Simulation summary

[HSE06] LuCuNiGe2 (I-4m2): theoretical bandgap energy = 0.00 eV